Calculations on Y3MgPt8 (R3m) with DFT-r2SCAN yield a Re ε_r at 633 nm wavelength of 8.8 and an imaginary permittivity ε″ at 633 nm of 23.
Calculations on Y3AgAu2Zn2In (Amm2) with DFT-r2SCAN yield a shear modulus μ of 32.1 GPa, a Young's modulus of elasticity of 85.9 GPa, a Poisson's ratio σ of 0.34, a density of 8.75 g cm⁻³, a bulk modulus of elasticity of 88.3 GPa and a universal anisotropy index A^U of 1.3.
With DFT-r2SCAN, we obtain for CaYGa3 (Cmcm) a DOS at the Fermi level of 0.42 per eV per atom.
With DFT-r2SCAN, we obtain for TaNbCAs (P6_3mc) an average Bader volume of Ta of 12.4 Å3, an average Bader volume of Nb of 12.6 Å3, an average Bader volume of C of 11.9 Å3 and an average Bader volume of As of 20.3 Å3.
With DFT-r2SCAN, we obtain for RbCuCdO2 (P2/c) a V_zz(Rb) of -3.33 ×10²¹ V/m², an EFG asymmetry parameter η at the Rb site of 0.95, an absolute value of eQV_zz/h at the rubidium nucleus of 10.8 MHz, a highest ν_NQR(Rb) of 6.13 MHz, a V_zz(Cu) of -9.96 ×10²¹ V/m² and an EFG asymmetry parameter η at the Cu site of 0.18.
With r2SCAN+rVV10, we obtain for C7H6Br2N4Zn (P2_1/c) a V_zz(Zn) of 2.42 ×10²¹ V/m², an EFG asymmetry parameter η at the Zn site of 0.90, an absolute value of eQV_zz/h at the zinc nucleus of 7.12 MHz and a highest ν_NQR(Zn) of 1.91 MHz.
With DFT-HSE06, we obtain for AgAm5S8 (I-4) a theoretical E_g (direct) of 1.23 eV.
With DFT-HSE06, we obtain for K3FeAs2 (Ibam) a theoretical bandgap energy of 1.24 eV.
Calculations on Ce(HSO4)3 (P63) with r2SCAN+U yield a formation energy per atom of -1.81 eV/atom.
With DFT-HSE06, we obtain for CaYAuTe2Se (Cmcm) a theoretical bandgap energy of 1.33 eV.
Calculations on YPt3As (I4mm) with DFT-r2SCAN yield a theoretical bandgap energy of 0.00 eV.
With r2SCAN+rVV10, we obtain for C26H24N2NiO2S4 (P-1) a hole effective mass at 2 degrees from the crystallographic a direction of 2.9 m_e and an effective mass of holes at 5° to the b-axis of 8.5 m_e.
Calculations on Y4Ru2Cu (R-3m) with DFT-r2SCAN yield a resistivity–mean free path product along the worst axis of 25.8 ×10⁻¹⁶ Ω m².
Calculations on Hf3VFe4 (P4/mmm) with DFT-r2SCAN yield an intraband plasma frequency of 3.98 eV, a root-mean-square Fermi velocity of 3.98 ×10⁵ m/s, a product of resistivity and mean free path of 13.8 ×10⁻¹⁶ Ω m², a smallest principal plasma frequency of 3.62 eV, a max. plasma freq. of 4.15 eV and a product of resistivity and electron mean free path along the most favourable axis of 12.1 ×10⁻¹⁶ Ω m².
With DFT-r2SCAN, we obtain for SrVHTeO6 (P2_1/c) a second-order elastic constant C11 of 89.0 GPa, a second-order elastic constant C12 of 28.3 GPa, a second-order elastic constant C13 of 27.0 GPa, a second-order elastic constant C22 of 128 GPa, a second-order elastic constant C23 of 36.4 GPa and a second-order elastic constant C33 of 55.6 GPa.
Calculations on Ti5Zn6In (Immm) with DFT-r2SCAN yield a formation energy per atom of -0.21 eV/atom.